Calculations on tetragonal ZrZnGa$_2$ (P4/mmm) with DFT-LDA yield a mean density of states in a window of roughly ±0.2 eV centred on E$_F$ of 0.259 states/eV per atom and a mean magnitude of the group velocity on the Fermi surface of 8.615 10⁵ m/s.
With DFT-LDA, we obtain for D023 Pd$_3$In (uniaxial ε_[001] = +2%, ε$_⊥$ = 0) a mean density of states in a window of roughly ±0.2 eV centred on E$_F$ of 0.430 states/eV per atom.